Simulation summary

At the r2SCAN+rVV10 level, Fm-3m ScS(100) on P63/mmc Ru(10-11) shows a work of separation of 2.66 J/m², a shortest distance across of 2.45 Å and a contact potential of -2.28 eV.